First-principles data

| Compound | Case | Functional | Remark | ¹⁷O Fermi contact term [MHz] | ¹⁷O axial hyperfine parameter b with A∥ = a + 2b [MHz] | Nuclear quadrupole coupling constant of ¹⁷O [MHz] | Voronoi spin population of the atom [electrons] |
|---|---|---|---|---|---|---|---|
| low quartz (SiO2) | As_Si–N_O complex, charge -1, spin 1/2, about C1 symmetry, nucleus: O with 2 Si at 1.60 to 1.61 Å, 4.4 Å from the atom with the most spin | PBEsol on HSE06 geometries | this charge is never the stable one | -11.0 | -1.04 | -5.08 | 0.008 |
| m-HfO2 | Fe_Hf, charge +1, spin 5/2, about C1 symmetry, nucleus: O with 1 Fe at 1.80 Å and 2 Hf at 2.15 to 2.19 Å, 1.8 Å from the atom with the most spin | DD-PBE0 on HSE06 geometries | - | -6.26 | -4.26 | -5.10 | 0.137 |